BEEF-vdW predicts that InGaSb₂Se₂Te₄ [Pm, #6] has a calculated energy gap of 0.00 eV.
HSEsol predicts that In₄RhCu [I422, #97] has a calculated energy gap of 0.00 eV.
N12-SX gives Hf₂SnSe₆ [P-3m1, #164] (biaxially strained by +1.5% in the (0001) plane, cell otherwise fixed) a calculated energy gap of 1.30 eV.
DFT-LDA predicts that B3P2Sb [P3m1] (-1% biaxial strain in the (0001) plane) has a calculated energy gap of 0.19 eV.